* Ba2CaO12SrTi4 [I4/mmm], +2% biaxial strain parallel to (110), zero out-of-plane strain: PBE0 calculated smallest direct gap 4.028 eV
* cubic perovskite YAlO3 [Pm-3m]: WC electron effective mass 0.45 m_e
* AsNaSeTe [R3m]: GGA-PBEsol formation energy -0.44 eV/atom
* CoPd [Pm], strained +2.25% in shear between [001] and [010]: GGA-PBEsol calculated band gap 0.00 eV [experimental value: unstrained Pd0.5Co0.5 (alloy): band gap 0 eV (metallic, no gap)]
* Ge6NbTi2 [C222]: r2SCAN meta-GGA longest distance from Ge to its first shell of neighbours 2.900 Å
* C2HfTi [Pmmn], biaxially strained by +1.5% in the (010) plane: GGA-PBE volume 11.7 Å³/atom
* Ag5CuSn2 [Pm], +1% uniaxial strain along [100], other dimensions held: r2SCAN meta-GGA density of states within about 0.2 eV of the Fermi level 0.256 states/eV per atom
* hexagonal tungstic oxide [P6/mmm]: r2SCAN meta-GGA bulk modulus 195 GPa [experimental value: WO3 (P21/c): bulk modulus 27 GPa]